DFT results

| compound | space group | functional | result |
|---|---|---|---|
| Na3Cu2AuC6 | C2/m | PET-MAD-S 1.6 (machine-learned potential) | bulk modulus 48 GPa |
| MnAuGa | P6<sub>3</sub>/mmc | r2SCAN | lowest optical phonon at the zone centre (negative if imaginary) -26.75 cm⁻¹ |